First-principles data

Ca5Pd4In [P4/mmm] was studied in DFT-r2SCAN, where its computed band gap equals 0.00 eV.
Within DFT-HSE06, C$_{11}$H$_9$FN$_2$O$_5$ [P$\bar{1}$] is found to have a computed band gap of 4.11 eV.
Within DFT-HSE06, Rb$_2$BiPuO$_6$ [Fm$\bar{3}$m] is found to have a computed band gap of 2.08 eV.
indium(II) chloride (InCl$_2$) [Pnna] was studied in DFT-HSE06, where its computed band gap equals 3.41 eV.